First-principles data

Q: What does GAM give for LaCoH6 [R-3m]?
A: The static dielectric constant κ is 45.1.

Q: What does DFT-r2SCAN give for barium trisulfide (BaS3) [Aea2, orthorhombic]?
A: The static dielectric constant κ is 9.3.

Q: What does DFT-PBEsol give for Rb2PdH2 [I4/mmm, tetragonal] (remark: doubtful)?
A: The static dielectric constant κ is 10.0.

Task: estimate the DFT-r2SCAN result for Cs2PtF4Cl2 [I4/mmm, tetragonal] (uniaxial strain ε = -1% along [001]).
Answer: static dielectric constant κ 5.9

Task: estimate the DFT-r2SCAN result for K3Sc3Te5Se [Cm, monoclinic].
Answer: static dielectric constant κ 14.2

Task: estimate the DFT-PBEsol result for zinc selenide (ZnSe) [P3m1, trigonal] (ε_biax = +3% in the (0001) plane, all other strains zero) (remark: doubtful).
Answer: static dielectric constant κ 11.1
Measurements on unstrained ZnSe (F-43m) find a static permittivity of 9.2 (300 K).

Task: estimate the DFT-r2SCAN result for KPtO6I [P312, trigonal] ((11-20) plane strained biaxially by -0.75%).
Answer: static dielectric constant κ 6.8

Task: estimate the DFT-PBEsol result for RbNaTiO3 [Cmcm, orthorhombic].
Answer: static dielectric constant κ 10.8

Q: What does DFT-PBEsol give for NaPN2 [I-42d, tetragonal] (in the unit cell of CuPN2)?
A: The static dielectric constant κ is 7.4.

Q: What does DFT-PBEsol give for Ba2SiSe5 [Cm, monoclinic] (remark: doubtful)?
A: The static dielectric constant κ is 14.9.

Q: What does DFT-PBEsol give for Li2CdI4 [Cmmm]?
A: The static dielectric constant κ is 12.6.

Q: What does r2SCAN+D3(BJ) give for BaBiAsO6 [P312, trigonal]?
A: The static dielectric constant κ is 11.4.